Computed values

4H-carborundum, yttrium-on-silicon substitution, 4H phase, q = -1, Si lattice site with 4 Si–C distances of 1.88–1.89 Å | r²SCAN (remark: such values missed their lab check) | C 1s BE(defective) − BE(pristine), initial state only, 3-atom mean for the lower-valued of 2 kinds of site at 2.2 Å from the defect centre: -1.49 eV | initial-state chemical shift of the carbon 1s binding energy, referenced to the perfect lattice, for the atom with the higher value of 2 distinct kinds lying 2.2 Å from the centre of the defect: -1.41 eV | initial-state shift in C 1s core-electron binding energy (ΔCEBE) from its perfect-crystal value, for a single atom 3.0 Å from the defect center: -0.04 eV
cubic diamond (carbon), arsenic substitutional, defect charge of +1 | r²SCAN (remark: such values missed their lab check) | initial-state C 1s BE shift vs. the perfect crystal (avg. of 4 atoms, 1.8 Å from defect center): 0.84 eV | initial-state C 1s BE shift vs. the perfect crystal (avg. of 12 atoms, 2.6 Å from defect center): 1.02 eV